Simulation summary

Formula & System & Theory & Remark & Average Ti bond length [Å] & Minimum Ti bond distance d$_{min}$ [Å] & Effective coordination number of Ti & Largest Ti displacement magnitude u$_{max}$ from ideal positions [Å] & Average Lu bond length [Å] & Minimum Lu bond distance d$_{min}$ [Å] \\
\hline
rutile TiO2 with 1 Lu for Ti and 1 Ta for Ti in 16 formula units & lowest arrangement found, stress-free, space group Cm & r2SCAN+rVV10 & not checked against measurements; the rutile cell can't hold a distortion that may lower it & 1.956 & 1.868 & 5.9 & 0.09 & 2.134 & 2.129 \\